{"compound": "KLaTi2O6", "space_group": "P4/mmm", "method": "GGA-PBEsol", "energy relative to the Amm2 ordering [meV per atom]": 20.00}
{"compound": "In4Al2B2Sb3As5", "space_group": "P1", "method": "SCAN", "remark": "doubtful: it includes the strain energy of another functional's geometry", "energy relative to the Amm2 ordering [meV per atom]": 22.70}
{"compound": "SrBaZr2O6", "space_group": "P4/mmm", "method": "PBEsol+SOC", "remark": "doubtful: it includes the strain energy of another functional's geometry", "energy relative to the Amm2 ordering [meV per atom]": 1.776}